DFT results

HSE06 on r2SCAN geometries gives a Ga atom (neighbours O at 1.82, 1.83, 1.84 and 1.88 Å; H at 2.08 Å; nearest metal Zn at 2.87 Å; 2.0 Å from the defect) at an O vacancy holding two H (charge +1; as two H on metals; the missing O was bonded to 2 Ga and 1 Zn; nearest metals Ga at 2.0 Å, Zn at 2.0 Å, Ga at 2.4 Å, Zn at 3.1 Å and Ga at 3.2 Å) in a-Ga-Zn-O (cation ratio Ga:Zn = 1:1) (remark: a learned potential made the glass; the structure isn't a minimum in HSE06; this method's Ga and In couplings were 30 to 70% too small in two measured radicals; the isotropic part lacks core polarization; this form is never the stable one in HSE06) an isotropic ⁶⁹Ga hyperfine coupling of -63.3 MHz, a principal ⁶⁹Ga hyperfine value (smallest in size) of -50.3 MHz, a principal ⁶⁹Ga hyperfine value (middle in size) of -67.4 MHz and a principal ⁶⁹Ga hyperfine value (largest in size) of -72.1 MHz.

LAK on r2SCAN geometries gives a Ga atom (neighbours O at 1.78, 1.88 and 1.93 Å; nearest metal Ga at 2.97 Å; 1.7 Å from the defect) with the most spin in its sphere at an O vacancy (charge +1; the missing O was bonded to 4 Ga; nearest metals Ga at 1.7 Å, Ga at 2.1 Å, Ga at 2.2 Å, Ga at 2.3 Å and Ga at 3.3 Å) in amorphous Ga2O3 (remark: not checked against measurements; a learned potential made the glass; the isotropic part lacks core polarization; this form is never the stable one in HSE06) an isotropic ⁶⁹Ga hyperfine coupling of 2763 MHz, a principal ⁶⁹Ga hyperfine value (smallest in size) of 2680 MHz, a principal ⁶⁹Ga hyperfine value (middle in size) of 2681 MHz and a principal ⁶⁹Ga hyperfine value (largest in size) of 2928 MHz.

DFT-r2SCAN predicts that a Ga atom (neighbours O at 1.83, 1.88, 1.89 and 2.00 Å; nearest metal Ga at 2.93 Å; 2.23 Å from the defect) at an O vacancy (charge +1; the missing O was bonded to 1 In and 2 Ga; nearest metals Ga at 1.7 Å, Ga at 2.2 Å, In at 2.5 Å, Ga at 3.1 Å and Ga at 3.4 Å) in amorphous oxide with a metal composition of In:Ga:Zn = 1:4:1 (remark: not checked against measurements; a learned potential made the glass; this method's Ga and In couplings were 30 to 70% too small in two measured radicals; the isotropic part lacks core polarization; this form is never the stable one in HSE06) has an isotropic ⁶⁹Ga hyperfine coupling of 96.0 MHz, a principal ⁶⁹Ga hyperfine value (smallest in size) of 87.0 MHz, a principal ⁶⁹Ga hyperfine value (middle in size) of 88.0 MHz and a principal ⁶⁹Ga hyperfine value (largest in size) of 114 MHz.

HSE06 on r2SCAN geometries predicts that a Ga atom (neighbours O at 1.86, 1.89 and 1.90 Å; nearest metal Ga at 2.65 Å; 1.73 Å from the defect) at an O vacancy holding one H (charge 0; as H on metal; the missing O was bonded to 1 In, 2 Ga and 1 Zn; nearest metals Ga at 1.7 Å, Ga at 1.9 Å, Zn at 1.9 Å, In at 2.6 Å and Ga at 3.2 Å) in amorphous In-Ga-Zn oxide (In:Ga:Zn = 1:3:6) (remark: not checked against measurements; a learned potential made the glass; this method's Ga and In couplings were 30 to 70% too small in two measured radicals; the isotropic part lacks core polarization; this form is never the stable one in HSE06) has an isotropic ⁶⁹Ga hyperfine coupling of 1355 MHz, a principal ⁶⁹Ga hyperfine value (smallest in size) of 1303 MHz, a principal ⁶⁹Ga hyperfine value (middle in size) of 1306 MHz and a principal ⁶⁹Ga hyperfine value (largest in size) of 1457 MHz.

HSE06 on r2SCAN geometries gives a Ga atom (neighbours O at 1.89, 1.89 and 1.91 Å; H at 1.84 Å; nearest metal Ga at 2.63 Å; 1.7 Å from the defect) at an O vacancy holding one H (charge 0; as H on metal; the missing O was bonded to 3 Ga; nearest metals Ga at 1.7 Å, Ga at 1.9 Å, Ga at 2.1 Å, Ga at 3.4 Å and Ga at 3.5 Å) in amorphous Ga-Zn oxide (Ga:Zn = 5:1) (remark: not checked against measurements; a learned potential made the glass; it may ionize in a larger cell; this method's Ga and In couplings were 30 to 70% too small in two measured radicals; the isotropic part lacks core polarization; this form is never the stable one in HSE06) an isotropic ⁶⁹Ga hyperfine coupling of 905 MHz, a principal ⁶⁹Ga hyperfine value (smallest in size) of 869 MHz, a principal ⁶⁹Ga hyperfine value (middle in size) of 873 MHz and a principal ⁶⁹Ga hyperfine value (largest in size) of 973 MHz.

DFT-r2SCAN gives a Ga atom (neighbours O at 1.81, 1.83 and 1.84 Å; nearest metal In at 2.81 Å; 2.96 Å from the defect) at an O vacancy holding one H (charge 0; as H on metal; the missing O was bonded to 3 In and 1 Ga; nearest metals Ga at 1.8 Å, In at 2.2 Å, In at 2.4 Å, In at 2.8 Å and Ga at 3.0 Å) in a-In-Ga-O (cation ratio In:Ga = 1:2) (remark: not checked against measurements; a learned potential made the glass; this method's Ga and In couplings were 30 to 70% too small in two measured radicals; the isotropic part lacks core polarization; this form is never the stable one in HSE06) an isotropic ⁶⁹Ga hyperfine coupling of 953 MHz, a principal ⁶⁹Ga hyperfine value (smallest in size) of 894 MHz, a principal ⁶⁹Ga hyperfine value (middle in size) of 896 MHz and a principal ⁶⁹Ga hyperfine value (largest in size) of 1069 MHz.

DFT-r2SCAN gives a Ga atom (neighbours O at 1.82, 1.86 and 1.94 Å; nearest metal Zn at 2.83 Å; 1.87 Å from the defect) with the most spin in its sphere at an O vacancy (charge +1; the missing O was bonded to 1 Ga and 2 Zn; nearest metals Ga at 1.9 Å, Zn at 2.3 Å, Zn at 2.3 Å, Zn at 3.1 Å and In at 3.7 Å) in amorphous InGaZnO4 of low density (5.24 g/cm³) (remark: not checked against measurements; a learned potential made the glass; this method's Ga and In couplings were 30 to 70% too small in two measured radicals; the isotropic part lacks core polarization; this form is never the stable one in HSE06) an isotropic ⁶⁹Ga hyperfine coupling of 2786 MHz, a principal ⁶⁹Ga hyperfine value (smallest in size) of 2713 MHz, a principal ⁶⁹Ga hyperfine value (middle in size) of 2715 MHz and a principal ⁶⁹Ga hyperfine value (largest in size) of 2931 MHz.

DFT-r2SCAN gives a Ga atom (neighbours O at 1.81, 1.85 and 1.91 Å; nearest metal In at 3.09 Å; 2.0 Å from the defect) with the most spin in its sphere at an O vacancy (charge +1; the missing O was bonded to 2 In and 1 Ga; nearest metals Ga at 2.0 Å, In at 2.3 Å, In at 2.7 Å, Zn at 3.6 Å and Ga at 3.8 Å) in amorphous oxide with a metal composition of In:Ga:Zn = 10:1:1 (remark: not checked against measurements; a learned potential made the glass; this method's Ga and In couplings were 30 to 70% too small in two measured radicals; the isotropic part lacks core polarization; this form is never the stable one in HSE06) an isotropic ⁶⁹Ga hyperfine coupling of 1755 MHz, a principal ⁶⁹Ga hyperfine value (smallest in size) of 1692 MHz, a principal ⁶⁹Ga hyperfine value (middle in size) of 1695 MHz and a principal ⁶⁹Ga hyperfine value (largest in size) of 1878 MHz.

HSE06 on r2SCAN geometries gives a Ga atom (neighbours O at 1.78, 1.84 and 1.87 Å; nearest metal In at 2.67 Å; 2.27 Å from the defect) at an O vacancy holding one H (charge 0; as H on metal; the missing O was bonded to 1 In and 2 Ga; nearest metals In at 1.9 Å, Ga at 2.0 Å, Ga at 2.3 Å, Ga at 3.2 Å and Ga at 3.6 Å) in a-In-Ga-O (cation ratio In:Ga = 1:5) (remark: not checked against measurements; a learned potential made the glass; this method's Ga and In couplings were 30 to 70% too small in two measured radicals; the isotropic part lacks core polarization; this form is never the stable one in HSE06) an isotropic ⁶⁹Ga hyperfine coupling of 1122 MHz, a principal ⁶⁹Ga hyperfine value (smallest in size) of 1058 MHz, a principal ⁶⁹Ga hyperfine value (middle in size) of 1060 MHz and a principal ⁶⁹Ga hyperfine value (largest in size) of 1249 MHz.

HSE06 on r2SCAN geometries predicts that a Ga atom (neighbours O at 1.85, 1.86, 1.87 and 1.90 Å; nearest metal Zn at 3.00 Å; 4.74 Å from the defect) at an O vacancy (charge +1; the missing O was bonded to 1 Ga and 2 Zn; nearest metals Ga at 1.8 Å, Zn at 2.0 Å, Zn at 2.4 Å, Zn at 3.5 Å and Zn at 3.7 Å) in amorphous oxide with a metal composition of In:Ga:Zn = 1:1:2 (remark: not checked against measurements; a learned potential made the glass; this method's Ga and In couplings were 30 to 70% too small in two measured radicals; the isotropic part lacks core polarization; this form is never the stable one in HSE06) has an isotropic ⁶⁹Ga hyperfine coupling of 23.1 MHz, a principal ⁶⁹Ga hyperfine value (smallest in size) of 21.7 MHz, a principal ⁶⁹Ga hyperfine value (middle in size) of 21.7 MHz and a principal ⁶⁹Ga hyperfine value (largest in size) of 25.9 MHz.

LAK on r2SCAN geometries gives a Ga atom (neighbours O at 1.87, 1.88 and 1.89 Å; H at 1.56 Å; nearest metal Ga at 2.97 Å; 1.56 Å from the defect) at an O vacancy holding two H (charge +1; as two H on metals; the missing O was bonded to 1 In, 1 Ga and 2 Zn; nearest metals Ga at 1.7 Å, Zn at 1.9 Å, Zn at 2.3 Å, In at 2.8 Å and Zn at 3.5 Å) in amorphous oxide with a metal composition of In:Ga:Zn = 1:3:2 (remark: a learned potential made the glass; the isotropic part lacks core polarization; this form is never the stable one in HSE06) an isotropic ⁶⁹Ga hyperfine coupling of 77.8 MHz, a principal ⁶⁹Ga hyperfine value (smallest in size) of 72.8 MHz, a principal ⁶⁹Ga hyperfine value (middle in size) of 74.0 MHz and a principal ⁶⁹Ga hyperfine value (largest in size) of 86.7 MHz.

LAK on r2SCAN geometries predicts that a Ga atom (neighbours O at 1.88, 1.91 and 1.94 Å; nearest metal In at 2.99 Å; 1.81 Å from the defect) with the most spin in its sphere at an O vacancy holding one H (charge 0; as H on metal; the missing O was bonded to 3 In and 1 Ga; nearest metals Ga at 1.8 Å, In at 2.4 Å, In at 2.5 Å, In at 2.6 Å and Ga at 3.4 Å) in amorphous oxide with a metal composition of In:Ga:Zn = 2:1:2 (remark: not checked against measurements; a learned potential made the glass; it may ionize in a larger cell; the isotropic part lacks core polarization; this form is never the stable one in HSE06) has an isotropic ⁶⁹Ga hyperfine coupling of 3882 MHz, a principal ⁶⁹Ga hyperfine value (smallest in size) of 3797 MHz, a principal ⁶⁹Ga hyperfine value (middle in size) of 3798 MHz and a principal ⁶⁹Ga hyperfine value (largest in size) of 4053 MHz.

HSE06 on r2SCAN geometries gives a Ga atom (neighbours O at 1.80, 1.84 and 1.85 Å; nearest metal Zn at 2.76 Å; 1.69 Å from the defect) with the most spin in its sphere at an O vacancy (charge +1; the missing O was bonded to 1 In, 1 Ga and 2 Zn; nearest metals Ga at 1.7 Å, Zn at 2.3 Å, In at 2.4 Å, Zn at 2.5 Å and Zn at 3.3 Å) in amorphous In-Ga-Zn oxide (In:Ga:Zn = 4:1:1) (remark: not checked against measurements; a learned potential made the glass; it may ionize in a larger cell; this method's Ga and In couplings were 30 to 70% too small in two measured radicals; the isotropic part lacks core polarization; this form is never the stable one in HSE06) an isotropic ⁶⁹Ga hyperfine coupling of 1318 MHz, a principal ⁶⁹Ga hyperfine value (smallest in size) of 1260 MHz, a principal ⁶⁹Ga hyperfine value (middle in size) of 1261 MHz and a principal ⁶⁹Ga hyperfine value (largest in size) of 1434 MHz.

DFT-r2SCAN gives a Ga atom (neighbours O at 1.84, 1.85, 1.88 and 1.95 Å; nearest metal Zn at 2.81 Å; 2.1 Å from the defect) at an O vacancy holding one H (charge 0; as H on metal; the missing O was bonded to 3 Ga; nearest metals Ga at 1.7 Å, Ga at 1.9 Å, Ga at 2.1 Å, Zn at 2.6 Å and Zn at 3.4 Å) in a-Ga-Zn-O (cation ratio Ga:Zn = 1:2) (remark: not checked against measurements; a learned potential made the glass; it may ionize in a larger cell; this method's Ga and In couplings were 30 to 70% too small in two measured radicals; the isotropic part lacks core polarization; this form is never the stable one in HSE06) an isotropic ⁶⁹Ga hyperfine coupling of 203 MHz, a principal ⁶⁹Ga hyperfine value (smallest in size) of 188 MHz, a principal ⁶⁹Ga hyperfine value (middle in size) of 190 MHz and a principal ⁶⁹Ga hyperfine value (largest in size) of 231 MHz.

LAK on r2SCAN geometries predicts that a Ga atom (neighbours O at 1.83, 1.84 and 1.90 Å; nearest metal Zn at 2.72 Å; 1.83 Å from the defect) with the most spin in its sphere at an O vacancy (charge +1; the missing O was bonded to 1 Ga and 3 Zn; nearest metals Ga at 1.8 Å, Zn at 2.3 Å, Zn at 2.3 Å, Zn at 2.4 Å and Zn at 3.5 Å) in a-Ga-Zn-O (cation ratio Ga:Zn = 1:5) (remark: not checked against measurements; a learned potential made the glass; the isotropic part lacks core polarization; this form is never the stable one in HSE06) has an isotropic ⁶⁹Ga hyperfine coupling of 1756 MHz, a principal ⁶⁹Ga hyperfine value (smallest in size) of 1684 MHz, a principal ⁶⁹Ga hyperfine value (middle in size) of 1686 MHz and a principal ⁶⁹Ga hyperfine value (largest in size) of 1897 MHz.

LAK on r2SCAN geometries predicts that a Ga atom (neighbours O at 1.80, 1.90, 1.92, 2.02 and 2.20 Å; H at 2.19 Å; nearest metal In at 2.99 Å; 2.19 Å from the defect) at interstitial H (charge 0; as H on metal; nearest metals Zn at 1.8 Å, Ga at 2.2 Å, In at 3.2 Å, In at 3.3 Å and Ga at 3.3 Å) in amorphous oxide with a metal composition of In:Ga:Zn = 1:2:1 (remark: a learned potential made the glass; the structure isn't a minimum in HSE06; the isotropic part lacks core polarization; this form is never the stable one in HSE06) has an isotropic ⁶⁹Ga hyperfine coupling of -107 MHz, a principal ⁶⁹Ga hyperfine value (smallest in size) of -98.0 MHz, a principal ⁶⁹Ga hyperfine value (middle in size) of -110 MHz and a principal ⁶⁹Ga hyperfine value (largest in size) of -114 MHz.